DFT (r2SCAN) run on AgCuCdSiSe4 (I-4), (103) surface, ending in Ag over Se, from the bulk band edges finished: ionization potential (IP) = 5.21 eV
DFT (r2SCAN) run on La2RhAu (Amm2), (111) surface, ending in Au over La finished: work function = 2.96 eV
r2SCAN+rVV10 run on La3Pt3Bi4 (I-43d, no. 220), (100) surface, terminated by half a plane of La2Pt2 over 2 Bi finished: isotropic surface stress f (tensile positive) = 0.8 N/m
r2SCAN+rVV10 with HSE06 band edges run on NiAs-type magnesium telluride, magnesium monovacancy (VMg), optimal growth conditions for forming the defect finished: formation energy with the Fermi level at midgap = 0.72 eV
hybrid DFT (HSE06) run on α-quartz SiO2 (P3221), interstitial F next to interstitial F (remark: shallow levels aren't counted) finished: minimum stable defect charge q = -2 e
r2SCAN with HSE06 band edges run on AgCoO2 (P63/mmc), Ni on Co's site finished: no. of unpaired e⁻ (charge +1) = 0.00, no. of unpaired e⁻ (charge 0) = 1, no. of unpaired e⁻ (charge -1) = 2
r2SCAN with HSE06 band edges run on 2H-gallium phosphide, zinc on the gallium site (ZnGa) finished: acceptor ionization energy (0/-) = 0.06 eV, transition level ε(0/-) measured down from the CBM = 2.11 eV [observed: GaP (F-43m): defect level above the valence band 70 meV (for Zn, acceptor, isolated, approximate); GaP (zincblende, F-43m): defect level above the valence band 0.0697 eV (for Zn, acceptor, Ga site)]
r2SCAN+rVV10 run on Nb2CBi2 (R-3m) finished: Nb–C nearest-neighbor distance = 2.21 Å, Nb–Bi nearest-neighbor distance = 3.08 Å